glassy In₂O₃, In atom (neighbours O at 2.07, 2.07, 2.15, 2.15 and 2.29 Å; nearest metal In at 3.24 Å; 2.43 Å from the defect) at an O vacancy (charge +2; the missing O was bonded to 3 In; nearest metals In at 2.4 Å, In at 2.6 Å, In at 2.8 Å, In at 3.8 Å and In at 3.9 Å)
functional: r²SCAN ΔSCF
remark: not checked against measurements; a learned potential made the glass; without the cell's charged background, about 0.2 eV higher per unit of positive charge
In 3d core-level binding energy shift relative to the In average in the defect-free film: 0.31 eV